DFT results

Within r2SCAN, SnAu2La2 (P4/mbm) is found to have a volume per atom of 26.7 Å^3/atom.

TlP6Cl (P1) was studied in r2SCAN, where its volume per atom equals 24.6 Å^3/atom.